Simulation summary

[HSE06] near-interface V_O, monoclinic HfO2(001) on amorphous SiO2, 0.8 Å from interface 2, on the monoclinic HfO2 side (remark: one site in one model; a metastable level; the defect moves or rebonds away from this site; this method missed its lab check): trap energy above the monoclinic HfO2 valence band, +2/+1 transition = 4.54 eV, trap energy above the monoclinic HfO2 valence band, +1/0 transition = 4.25 eV